DFT results

At the r2SCAN, for the best-conducting or the mean polarisation level, delta-tantalum nitride (remark: above a zero of ε1 at 4.35 eV that is too damped to count) shows an energy of the lowest plasmon for the best-conducting or the mean polarisation of 17.70 eV. At the LDA level, ordered Hg0.5Zn0.5I2 (I-4) shows a volume of 35.5 Å³ per atom. According to Meep, on r2SCAN, manganese monoboride (I4_1/amd) has a contrast of the mask's dense lines of 96.4 % and a mask's difference in best focus between two pitches of 5.7 nm. At the r2SCAN level, Mg3InSb5Se6S6(001) surface (Cm) shows a surface energy of 0.07 J/m².